Ta7Mo (P-1), neutral Mo-on-Ta antisite (next to 8 Ta), 32-atom cell by hybrid DFT (HSE06) => near-Fermi-level density of states (DOS, window half-width ≈ 0.4 eV) 0.949 states/eV per atom
Ba₃RuCu₂O₉ (P3̄m1), neutral H interstitial defect, 30 atoms per supercell by DFT (PBEsol) => near-Fermi-level density of states (DOS, window half-width ≈ 0.4 eV) 0.480 states/eV per atom, electron spin polarization in an energy window around E_F 28.55 %, net μ_spin per cell 2.729 μB, largest on-site spin moment 0.741 μB